First-principles data

Compound & Space group & System & Functional & Remark & Result \\
\hline
wurtzite GaN & P63mc, No. 186 & Ni_Ga defect, charge -1, spin 1, about C1 symmetry, nucleus: N with 3 Ga at 1.90 to 1.92 Å and 1 Ni at 2.01 Å, 2.01 Å from the atom with the most spin, the lower in isotropic coupling's size of 2 such & r²SCAN on HSE06 geometries & in a test radical the isotropic part was over 25% off the all-electron value & isotropic part of the nitrogen-14 hyperfine tensor 8.29 MHz; nitrogen-14 anisotropic hyperfine parameter (A∥ − a)/2 1.98 MHz \\
β-Si3N4 & - & H_i–V_N, charge -1, spin 1/2, on the N site with 3 Si at a mean 1.74 Å, about C1 symmetry, nucleus: N with 3 Si at 1.71 to 1.77 Å, 3.91 Å from the atom with the most spin & PBEsol on HSE06 geometries & this charge is never the stable one & isotropic part of the nitrogen-14 hyperfine tensor 24.1 MHz; nitrogen-14 anisotropic hyperfine parameter (A∥ − a)/2 1.93 MHz; ¹⁴N quadrupole coupling constant e²qQ/h -2.31 MHz; site spin magnetisation (Voronoi-cell integration) 0.044 electrons \\
2H-AlN & - & H_i–V_Al, charge +1, spin 3/2, about Cs symmetry, nucleus: N with 4 Al at 1.89 Å, 2.88 Å from the atom with the most spin, mean of 2 alike & DD-PBE0 on HSE06 geometries & a state with opposed spins is lower; the ground state is unsure & isotropic part of the nitrogen-14 hyperfine tensor 1.22 MHz; nitrogen-14 anisotropic hyperfine parameter (A∥ − a)/2 0.88 MHz; ¹⁴N quadrupole coupling constant e²qQ/h 0.18 MHz; site spin magnetisation (Voronoi-cell integration) 0.044 electrons \\
sinoite (Si2N2O) & - & Al_Si defect, charge 0, spin 1/2, about C1 symmetry, nucleus: N with 2 Si at 1.76 Å and 1 Al at 1.93 Å, with the most spin & r²SCAN on HSE06 geometries & in a test radical the isotropic part was over 25% off the all-electron value & isotropic part of the nitrogen-14 hyperfine tensor 40.0 MHz; nitrogen-14 anisotropic hyperfine parameter (A∥ − a)/2 32.0 MHz \\